Simulation summary

## CoNi2Cu [P4/mmm], double counting: fixed, kelvin: 600
PBEsol+DMFT at 600 K with a fixed double counting results
magnetic-ion character at the poorer band edge in DMFT, set to 0 if gapless or if a wide band determines the gap: 0.00 %
mean long-time local moment on cobalt in dynamical mean-field theory: 1.50 μB

## Zr6MnTe2 [P-62m], j: 1.0, double counting: fixed, bands: r2scan, kelvin: 600
r²SCAN+DMFT at 600 K with J = 1 eV and a fixed double counting results
magnetic-ion character at the poorer band edge in DMFT, set to 0 if gapless or if a wide band determines the gap: 0.00 %

## Co₃Rh₅ [P6̄m2, #187], double counting: fixed, bands: r2scan, kelvin: 600
r²SCAN+DMFT at 600 K with a fixed double counting results
magnetic-ion character at the poorer band edge in DMFT, set to 0 if gapless or if a wide band determines the gap: 0.00 %

## orthorhombic MnCoSi [Pnma], double counting: fixed, kelvin: 600
r²SCAN+DMFT at 600 K with a fixed double counting results
magnetic-ion character at the poorer band edge in DMFT, set to 0 if gapless or if a wide band determines the gap: 0.00 %